Calculated properties

transition-state theory on optB88-vdW//r2SCAN+rVV10 predicts that the reaction O-H* + ZrCl4 → O-ZrCl3* + HCl at a full inhibitor layer of (dimethylamino)trimethylsilane (bound by SiMe3(NMe2) + H* → SiC3H9* + C2H7N; 2.5 per nm²) on non-crystalline HfO2 with 6.7 surface OH groups per square nanometer (lateral cell area 1.19 nm², under 10 Pa of gas) (remark: not checked against measurements; one patch of a glass that a learned potential made; with estimated vibrations) has a log10 of the net rate per site in s⁻¹, ignoring competing reactions (150 °C) of 1.8, a log10 of the net rate per site in s⁻¹, ignoring competing reactions (250 °C) of 1.1 and a log10 of the net rate per site in s⁻¹, ignoring competing reactions (350 °C) of 0.6.

transition-state theory on rev-vdW-DF2//r2SCAN+rVV10 predicts that the reaction [C5H7O2]* + Ru(PhEt)(Et-chd) → [C5H7O2]Ru(PhEt)* + Et-chd (Ru(PhEt)(Et-chd) = (1-ethyl-1,4-cyclohexadiene)(ethylbenzene)ruthenium) at a full inhibitor layer of acetylacetone (enol) (bound by Hacac → C5H7O2* + ½ H2; 2.7 per nm²) on clean copper (111) surface (lateral cell area 1.48 nm², under 10 Pa of gas) (remark: not checked against measurements; from a constrained structure, not a true saddle; the true top may be higher; with estimated vibrations) has a log10 of the net rate per site in s⁻¹, ignoring competing reactions (150 °C) of -13.9, a log10 of the net rate per site in s⁻¹, ignoring competing reactions (250 °C) of -11.1 and a log10 of the net rate per site in s⁻¹, ignoring competing reactions (350 °C) of -9.2.

transition-state theory on rev-vdW-DF2//r2SCAN+rVV10 gives the reaction MoCl5 → MoCl4* + Cl* at a full inhibitor layer of ethanol (bound by EtOH + OH* → C2H5O* + H2O; 4.5 per nm²), less one molecule per cell, on hydroxylated m-ZrO2(-111), bridging OH coverage 4.5 nm⁻² (lateral cell area 1.33 nm², under 10 Pa of gas) (remark: not checked against measurements; from a constrained structure, not a true saddle; in the adsorbed product the ligand only bridges to the surface; no saddle was found; other bonds change too; the product can fall back, so it assumes a further step that takes 1 s; with estimated vibrations) a log10 of the net rate per site in s⁻¹, ignoring competing reactions (250 °C) of 4.1, a log10 of the net rate per site in s⁻¹, ignoring competing reactions (400 °C) of 3.1 and a log10 of the net rate per site in s⁻¹, ignoring competing reactions (550 °C) of 0.0.

transition-state theory on rev-vdW-DF2//r2SCAN+rVV10 predicts that the reaction Ru(tmm)(CO)3 → C7H5O3Ru* + H* (by C-H scission; Ru(tmm)(CO)3 = tricarbonyl(trimethylenemethane)ruthenium) at a full inhibitor layer of aniline (bound by aniline → C6H6N* + ½ H2; 2.7 per nm²) on clean tungsten (110) surface (lateral cell area 1.48 nm², under 10 Pa of gas) (remark: not checked against measurements; an unconfirmed saddle; assumes that the H is carried off; with estimated vibrations) has a log10 of the net rate per site in s⁻¹, ignoring competing reactions (150 °C) of -13.1, a log10 of the net rate per site in s⁻¹, ignoring competing reactions (250 °C) of -11.3 and a log10 of the net rate per site in s⁻¹, ignoring competing reactions (350 °C) of -10.0.

transition-state theory on r2SCAN+rVV10 predicts that the reaction CoCp(CO)2 → Co(CO)2* + C5H5* (CoCp(CO)2 = dicarbonyl(cyclopentadienyl)cobalt) at a full inhibitor layer of (dimethylamino)trimethylsilane (bound by SiMe3(NMe2) → SiC5H14N* + ½ H2; 2.0 per nm²), less one molecule per cell, on clean cobalt (0001) surface (lateral cell area 1.47 nm², under 10 Pa of gas) (remark: not checked against measurements; from a constrained structure, not a true saddle; other bonds change too; the product can fall back, so it assumes a further step that takes 1 s; with estimated vibrations) has a log10 of the net rate per site in s⁻¹, ignoring competing reactions (150 °C) of -1.0, a log10 of the net rate per site in s⁻¹, ignoring competing reactions (250 °C) of -0.7 and a log10 of the net rate per site in s⁻¹, ignoring competing reactions (350 °C) of -0.5.

transition-state theory on r2SCAN+rVV10 gives the reaction Si(OH)(OtBu)3 → C12H27O4Si* + H* (by O-H scission; Si(OH)(OtBu)3 = tris(tert-butoxy)(hydroxy)silane) at a full inhibitor layer of butanethiol (bound by BuSH → C4H9S* + ½ H2; 5.7 per nm²), less one molecule per cell, on bare Ru(0001) (1.57 nm² cell, gas at 10 Pa) (remark: not checked against measurements; a structure isn't fully relaxed; a surface atom is drawn up, over an unknown barrier; from a constrained structure, not a true saddle; the final products' energy is unknown; the inhibitors move aside, over an unknown barrier; with estimated vibrations) a log10 of the net rate per site in s⁻¹, ignoring competing reactions (150 °C) of -65.7, a log10 of the net rate per site in s⁻¹, ignoring competing reactions (250 °C) of -53.6 and a log10 of the net rate per site in s⁻¹, ignoring competing reactions (350 °C) of -45.4.

transition-state theory on optB88-vdW//r2SCAN+rVV10 gives the reaction [C4H9O3P]H* + MoF6 → [C4H9O3P]MoF5* + HF at a full inhibitor layer of butylphosphonic acid (bound by BuPO3H2 → PC4H10O3* + ½ H2; 5.9 per nm²), less one molecule per cell, on clean molybdenum (110) surface (lateral cell area 1.54 nm², under 10 Pa of gas) (remark: not checked against measurements; each molecule is taken to wait as the bound ion; from a constrained structure, not a true saddle; the adsorbed precursor is ionized, so this holds only at about one per cell; the reference layer relaxed to a lower form; the top may be a constrained point on the way into the layer; with estimated vibrations) a log10 of the net rate per site in s⁻¹, ignoring competing reactions (250 °C) of -3.6, a log10 of the net rate per site in s⁻¹, ignoring competing reactions (400 °C) of -0.1 and a log10 of the net rate per site in s⁻¹, ignoring competing reactions (550 °C) of 1.9.

transition-state theory on r2SCAN+rVV10 gives the reaction Mo(CO)6 → Mo(CO)5* + CO* at a full inhibitor layer of hexafluoroacetylacetone (enol) (bound by Hhfac → C5HO2F6* + ½ H2; 2.8 per nm²) on clean (100)-oriented TiN surface (lateral cell area 1.78 nm², under 10 Pa of gas) (remark: not checked against measurements; from a constrained structure, not a true saddle; its electronic state is in doubt; the final products' energy is unknown; with estimated vibrations) a log10 of the net rate per site in s⁻¹, ignoring competing reactions (150 °C) of -53.0, a log10 of the net rate per site in s⁻¹, ignoring competing reactions (250 °C) of -43.3 and a log10 of the net rate per site in s⁻¹, ignoring competing reactions (350 °C) of -36.6.

transition-state theory on r2SCAN+rVV10 gives the reaction Mo(MeCp)(CO)2(NO) → Mo(MeCp)(CO)(NO)* + CO (Mo(MeCp)(CO)2(NO) = dicarbonyl(methylcyclopentadienyl)(nitrosyl)molybdenum) on amorphous WO3 with 4.1 OH/nm² (model of the native oxide on W) (lateral cell area 1.46 nm², under 10 Pa of gas) (remark: this method missed its lab check on sticking probabilities; a lower path may exist; one patch of a glass that a learned potential made; with estimated vibrations) a log10 of the net rate per site in s⁻¹, ignoring competing reactions (150 °C) of -7.9, a log10 of the net rate per site in s⁻¹, ignoring competing reactions (250 °C) of -6.7, a log10 of the net rate per site in s⁻¹, ignoring competing reactions (350 °C) of -5.8 and a log10 of the net rate per site in s⁻¹, ignoring competing reactions (450 °C) of -5.2.

transition-state theory on optB88-vdW//r2SCAN+rVV10 predicts that the reaction Ru(tmm)(CO)3 → Ru(tmm)(CO)2* + CO (Ru(tmm)(CO)3 = tricarbonyl(trimethylenemethane)ruthenium) at a full inhibitor layer of (dimethylamino)trimethylsilane (bound by SiMe3(NMe2) → SiC3H9* + C2H6N*; 0.7 per nm²) on dried a-SiO2 with strained, exposed Si sites and 1.4 free OH/nm² (lateral cell area 1.45 nm², under 10 Pa of gas) (remark: not checked against measurements; one patch of a glass that a learned potential made; the slab has a lower form; with estimated vibrations) has a log10 of the net rate per site in s⁻¹, ignoring competing reactions (150 °C) of -8.2, a log10 of the net rate per site in s⁻¹, ignoring competing reactions (250 °C) of -6.8 and a log10 of the net rate per site in s⁻¹, ignoring competing reactions (350 °C) of -5.9.

transition-state theory on ωB97M-V//r2SCAN+rVV10 gives the reaction Ru(tmm)(CO)3 → Ru(tmm)(CO)2* + CO (Ru(tmm)(CO)3 = tricarbonyl(trimethylenemethane)ruthenium) on Si(100)-(2×1) surface with one NH2 and one H per dimer and all NH2 groups aligned on one side of the row (lateral cell area 1.18 nm², under 10 Pa of gas) (remark: r2SCAN+rVV10 missed its lab check on sticking probabilities) a log10 of the net rate per site in s⁻¹, ignoring competing reactions (150 °C) of -14.2, a log10 of the net rate per site in s⁻¹, ignoring competing reactions (250 °C) of -11.5, a log10 of the net rate per site in s⁻¹, ignoring competing reactions (350 °C) of -9.6 and a log10 of the net rate per site in s⁻¹, ignoring competing reactions (450 °C) of -8.2.

transition-state theory on optB88-vdW//r2SCAN+rVV10 predicts that the reaction Hf(MeCp)2Me2 → C14H19Hf* + H* (by C-H scission; Hf(MeCp)2Me2 = dimethylbis(methylcyclopentadienyl)hafnium) on bare (001) face of TiSi2 in the C54 structure (Strukturbericht notation) (lateral cell area 1.57 nm², under 10 Pa of gas) (remark: r2SCAN+rVV10 missed its lab check on sticking probabilities; assumes that the H is carried off; includes a rearrangement of the surface; other bonds change too; the slab has a lower form) has a log10 of the net rate per site in s⁻¹, ignoring competing reactions (150 °C) of 2.2, a log10 of the net rate per site in s⁻¹, ignoring competing reactions (250 °C) of 3.7, a log10 of the net rate per site in s⁻¹, ignoring competing reactions (350 °C) of 3.9 and a log10 of the net rate per site in s⁻¹, ignoring competing reactions (450 °C) of 3.3.